DFT results

formula & case & method & remark & result \\
\hline
an adlayer of atomic Ru on Ru/Si-terminated CsCl-type RuSi(110) & 0.97 nm² cell & r2SCAN+rVV10//rev-vdW-DF2 & not checked against measurements; the surface itself rearranges; lies above a mixture of thinner and denser layers in rev-vdW-DF2 & mean formation energy per adsorbate (12.3 per nm², against Ru(s)) 0.93 eV \\
NH on Ru(0001) & A = 1.02 nm² & rev-vdW-DF2 & - & mean formation energy per adsorbate (1.0 per nm², against NH3(g) and H2(g)) -0.81 eV; mean formation energy per adsorbate (3.9 per nm², against NH3(g) and H2(g)) -0.72 eV; mean formation energy per adsorbate (5.9 per nm², against NH3(g) and H2(g)) -0.58 eV; mean formation energy per adsorbate (7.9 per nm², against NH3(g) and H2(g)) -0.53 eV; mean formation energy per adsorbate (9.8 per nm², against NH3(g) and H2(g)) -0.44 eV; mean formation energy per adsorbate (11.8 per nm², against NH3(g) and H2(g)) -0.29 eV \\
an adlayer of atomic O on Si-terminated TiSi(210) (axes b < c < a) & 0.97 nm² cell & rev-vdW-DF2 & not checked against measurements; the surface itself rearranges; may be far too high, as forms that rebuild the surface were set aside; the thin slab's top layer has slid & mean formation energy per adsorbate (21.5 per nm², against O2(g)) -3.68 eV \\
adlayer of CN on Si-terminated IrSi(011) (axes b < a < c) & A = 1.57 nm² & RPBE//rev-vdW-DF2 & not checked against measurements; the surface itself rearranges; at best metastable in rev-vdW-DF2 & mean formation energy per adsorbate (12.7 per nm², against CH4(g), NH3(g) and H2(g)) 3.79 eV \\
NH on Mo(321) & A = 1.11 nm² & r2SCAN+rVV10//rev-vdW-DF2 & - & mean formation energy per adsorbate (12.6 per nm², against NH3(g) and H2(g)) -1.11 eV; mean formation energy per adsorbate (14.4 per nm², against NH3(g) and H2(g)) -1.04 eV; mean formation energy per adsorbate (16.2 per nm², against NH3(g) and H2(g)) -0.98 eV \\
Cp adlayer on silicon-terminated NiSi₂(111) & A = 1.54 nm² & r2SCAN+rVV10//rev-vdW-DF2 & not checked against measurements; a forced packing, past saturation & mean formation energy per adsorbate (5.9 per nm², against CH4(g) and H2(g)) 6.92 eV \\
CHC overlayer on tetragonal MoSi₂(110) (mixed Mo/Si termination) & A = 1.25 nm² & rev-vdW-DF2 & not checked against measurements; the surface itself rearranges & mean formation energy per adsorbate (5.6 per nm², against CH4(g) and H2(g)) 3.19 eV; mean formation energy per adsorbate (6.4 per nm², against CH4(g) and H2(g)) 3.38 eV; mean formation energy per adsorbate (8.8 per nm², against CH4(g) and H2(g)) 3.73 eV \\
atomic C adlayer on Ir(211) & A = 1.09 nm² & optB88-vdW//rev-vdW-DF2 & the surface itself rearranges; at best metastable in rev-vdW-DF2; lies above a mixture of thinner and denser layers in rev-vdW-DF2; may be far too high, as forms that rebuild the surface were set aside & mean formation energy per adsorbate (12.8 per nm², against CH4(g) and H2(g)) 2.06 eV \\
an adlayer of atomic Br on Si-terminated TaSi2(10-12) & 1.53 nm² cell & RPBE//rev-vdW-DF2 & not checked against measurements & mean formation energy per adsorbate (0.7 per nm², against Br2(g)) -1.51 eV; mean formation energy per adsorbate (2.6 per nm², against Br2(g)) -1.49 eV; mean formation energy per adsorbate (3.9 per nm², against Br2(g)) -1.44 eV; mean formation energy per adsorbate (5.2 per nm², against Br2(g)) -1.47 eV; mean formation energy per adsorbate (6.5 per nm², against Br2(g)) -1.37 eV \\
adlayer of NiCp on Al/Ni-terminated NiAl(110) & A = 1.64 nm² & r2SCAN+rVV10//rev-vdW-DF2 & not checked against measurements & mean formation energy per adsorbate (0.6 per nm², against Ni(s), CH4(g) and H2(g)) 5.65 eV; mean formation energy per adsorbate (1.2 per nm², against Ni(s), CH4(g) and H2(g)) 5.67 eV; mean formation energy per adsorbate (1.8 per nm², against Ni(s), CH4(g) and H2(g)) 5.69 eV; mean formation energy per adsorbate (2.4 per nm², against Ni(s), CH4(g) and H2(g)) 5.71 eV; mean formation energy per adsorbate (3.0 per nm², against Ni(s), CH4(g) and H2(g)) 5.83 eV; mean formation energy per adsorbate (3.7 per nm², against Ni(s), CH4(g) and H2(g)) 6.02 eV \\
surface-bound CH₃C on the mixed Si/Ti-terminated (0001) plane of Ti₅Si₃ & A = 1.44 nm² & optB88-vdW//rev-vdW-DF2 & not checked against measurements; its magnetic state may differ from rev-vdW-DF2's; the program warned about an electronic state & mean formation energy per adsorbate (2.8 per nm², against CH4(g) and H2(g)) 0.96 eV; mean formation energy per adsorbate (5.6 per nm², against CH4(g) and H2(g)) 1.35 eV; mean formation energy per adsorbate (6.9 per nm², against CH4(g) and H2(g)) 1.50 eV; mean formation energy per adsorbate (8.3 per nm², against CH4(g) and H2(g)) 1.64 eV; mean formation energy per adsorbate (9.0 per nm², against CH4(g) and H2(g)) 1.80 eV \\
an adlayer of iPr-amd on Co(0001) & 1.33 nm² cell, iPr-amd: N,N'-diisopropylacetamidinate & RPBE//rev-vdW-DF2 & not checked against measurements & mean formation energy per adsorbate (0.8 per nm², against CH4(g), NH3(g) and H2(g)) 9.09 eV; mean formation energy per adsorbate (1.5 per nm², against CH4(g), NH3(g) and H2(g)) 9.55 eV; mean formation energy per adsorbate (2.3 per nm², against CH4(g), NH3(g) and H2(g)) 10.94 eV \\
adsorbed atomic silicon on Si-terminated CoSi₂(111) & A = 1.12 nm² & rev-vdW-DF2 & not checked against measurements; lies above a mixture of thinner and denser layers in rev-vdW-DF2 & mean formation energy per adsorbate (2.7 per nm², against SiH4(g) and H2(g)) -0.21 eV; mean formation energy per adsorbate (5.4 per nm², against SiH4(g) and H2(g)) -0.11 eV; mean formation energy per adsorbate (8.1 per nm², against SiH4(g) and H2(g)) -0.18 eV; mean formation energy per adsorbate (10.8 per nm², against SiH4(g) and H2(g)) -0.22 eV; mean formation energy per adsorbate (13.5 per nm², against SiH4(g) and H2(g)) -0.27 eV \\
silicon adatom layer on the NiSi(111) surface exposing both nickel and silicon & A = 1.16 nm² & optB88-vdW//rev-vdW-DF2 & not checked against measurements; lies above a mixture of thinner and denser layers in rev-vdW-DF2 & mean formation energy per adsorbate (3.5 per nm², against SiH4(g) and H2(g)) -0.33 eV; mean formation energy per adsorbate (5.2 per nm², against SiH4(g) and H2(g)) -0.12 eV; mean formation energy per adsorbate (7.8 per nm², against SiH4(g) and H2(g)) -0.04 eV; mean formation energy per adsorbate (10.4 per nm², against SiH4(g) and H2(g)) -0.04 eV \\
atomic C adlayer on Rh(111) & A = 1.01 nm² & r2SCAN+rVV10//rev-vdW-DF2 & the slab's lower magnetic state isn't used & mean formation energy per adsorbate (1.0 per nm², against CH4(g) and H2(g)) 1.40 eV; mean formation energy per adsorbate (4.0 per nm², against CH4(g) and H2(g)) 1.53 eV; mean formation energy per adsorbate (6.0 per nm², against CH4(g) and H2(g)) 1.74 eV; mean formation energy per adsorbate (7.9 per nm², against CH4(g) and H2(g)) 1.93 eV; mean formation energy per adsorbate (8.9 per nm², against CH4(g) and H2(g)) 2.11 eV; mean formation energy per adsorbate (9.9 per nm², against CH4(g) and H2(g)) 2.27 eV \\
SiH adlayer on the Si-terminated Mo₅Si₃(110) surface & A = 1.01 nm² & rev-vdW-DF2 & not checked against measurements; lies above a mixture of thinner and denser layers in rev-vdW-DF2 & mean formation energy per adsorbate (4.0 per nm², against SiH4(g) and H2(g)) -0.48 eV \\